Simulation summary

Formula	Space group	System	Theory	Result
rock-salt HfC	Fm-3m	-3% uniaxial strain along [001], other dimensions held	PBE	DOS near E_F (about ±0.2 eV) 0.138 states/eV per atom; ΔE vs. the undeformed cell 20.95 meV atom⁻¹; uniaxial tensile stress (negative in compression) -18.11 GPa
SnPbHf2O6	Amm2, orthorhombic	+2% biaxial strain in (010), no Poisson relaxation	PBE	hole eff. mass (directional harmonic avg.) 0.650 mₑ